First-principles data

compound, case, functional, remark, ¹⁷O quadrupolar coupling constant C_Q [MHz], asymmetry η_Q of the quadrupole coupling tensor
amorphous InGaZnO₄ (a-InGaZnO₄), "O atom (bonded to 1 In, 1 Ga and 1 Zn; 3.19 Å from the defect) at interstitial H (charge +1; as a hydroxyl; nearest metals Ga at 2.5 Å, Ga at 2.6 Å, In at 2.6 Å, Ga at 2.9 Å and Zn at 3.1 Å)", DFT-r2SCAN, such values missed their lab check; a learned potential made the glass, 3.85, 0.88